Simulation summary

According to r2SCAN+rVV10, one Y adatom on defective free-standing monolayer 1T-PtSe2 (one Pt vacancy) (remark: this method missed its lab check; may not be converged; the atom pulls one of the sheet's from its place) has a ΔE_TS for atom permeation, referenced to the gas-phase atom of -5.36 eV, an E_TS for penetration vs. bulk Y of -1.03 eV and an energy relative to an adatom on the pristine sheet at the transition state for passing through of -0.78 eV.
At the rev-vdW-DF2 on r2SCAN+rVV10 geometries level, one Pd atom on defect-free freestanding single-layer 1T-HfS2 (remark: the same calculation in r2SCAN+rVV10 missed its lab check; may not be converged) shows a ΔE_TS for atom permeation, referenced to the gas-phase atom of -0.80 eV.
At the RPBE on r2SCAN+rVV10 geometries level, one Sb adatom on defective free-standing monolayer 1T-PtSe2 (one Pt vacancy) (remark: the same calculation in r2SCAN+rVV10 missed its lab check; the highest hop lies on one face, not in the crossing) shows a ΔE_TS for atom permeation, referenced to the gas-phase atom of -0.57 eV and an energy relative to an adatom on the pristine sheet at the transition state for passing through of -0.15 eV.
At the rev-vdW-DF2 on r2SCAN+rVV10 geometries level, one Pd atom on free-standing monolayer h-BN with a four-atom hole (one N and its three neighbours) (remark: the same calculation in r2SCAN+rVV10 missed its lab check; the top is a crossing of two electronic states) shows a ΔE_TS for atom permeation, referenced to the gas-phase atom of -4.89 eV and an energy relative to an adatom on the pristine sheet at the transition state for passing through of -3.78 eV.
According to RPBE on r2SCAN+rVV10 geometries, lone Sb atom on a free-standing 1H-MoS2 sheet, one layer thick, with Re substituting for one Mo (remark: the same calculation in r2SCAN+rVV10 missed its lab check; may not be converged) has a ΔE_TS for atom permeation, referenced to the gas-phase atom of 5.79 eV and an energy relative to an adatom on the pristine sheet at the transition state for passing through of 5.59 eV.
At the rev-vdW-DF2 on r2SCAN+rVV10 geometries level, Sb adatom on freestanding h-BN monolayer with a one-ring, six-atom pore, 6 rim atoms each bonded to one H (remark: the same calculation in r2SCAN+rVV10 missed its lab check) shows a ΔE_TS for atom permeation, referenced to the gas-phase atom of 1.38 eV and an energy relative to an adatom on the pristine sheet at the transition state for passing through of 1.55 eV.
According to rev-vdW-DF2 on r2SCAN+rVV10 geometries, one Hf atom on defect-free freestanding single-layer GaSe (remark: the same calculation in r2SCAN+rVV10 missed its lab check; the highest hop lies on one face, not in the crossing) has a ΔE_TS for atom permeation, referenced to the gas-phase atom of -0.95 eV.
At the RPBE on r2SCAN+rVV10 geometries level, single Bi atom on free-standing ML 1H-WS2 with one empty S column (remark: the same calculation in r2SCAN+rVV10 missed its lab check) shows a ΔE_TS for atom permeation, referenced to the gas-phase atom of 4.53 eV and an energy relative to an adatom on the pristine sheet at the transition state for passing through of 4.46 eV.
At the RPBE on r2SCAN+rVV10 geometries level, one In atom on defect-free freestanding single-layer 1T-HfSe2 (remark: the same calculation in r2SCAN+rVV10 missed its lab check; may not be converged) shows a ΔE_TS for atom permeation, referenced to the gas-phase atom of 2.93 eV.
At the r2SCAN+rVV10 level, one titanium atom on an unsupported GaSe monolayer with one selenium vacancy on the upper side (remark: this method missed its lab check; may not be converged) shows a ΔE_TS for atom permeation, referenced to the gas-phase atom of -2.49 eV, an E_TS for penetration vs. bulk Ti of 2.38 eV and an energy relative to an adatom on the pristine sheet at the transition state for passing through of -1.35 eV.
According to HSE06+rVV10 on r2SCAN+rVV10 geometries, one Au atom on free-standing graphene with a four-atom hole (one C and its three neighbours) whose 6 rim atoms each carry one H (remark: the same calculation in r2SCAN+rVV10 missed its lab check; the highest hop lies on one face, not in the crossing) has a ΔE_TS for atom permeation, referenced to the gas-phase atom of 0.28 eV and an energy relative to an adatom on the pristine sheet at the transition state for passing through of 0.59 eV.
At the HSE06+rVV10 on r2SCAN+rVV10 geometries level, one Cr atom on defect-free freestanding single-layer 1T-PtSe2 (remark: the same calculation in r2SCAN+rVV10 missed its lab check; may not be converged) shows a ΔE_TS for atom permeation, referenced to the gas-phase atom of -0.33 eV.